First-principles data

formula & space group & method & remark & energy of mixing from NaH2N and LiH2N in the Fddd structure [meV/atom] \\
\hline
monoclinic NaLi3H8N4 & C2, monoclinic & PET-OMAD-S (machine-learned potential) & doubtful: the cell and its end members may not have kept one structure & 11.83 \\
NaLiH4N2 & Fdd2 & PBEsol & doubtful: the cell and its end members may not have kept one structure & 14.06 \\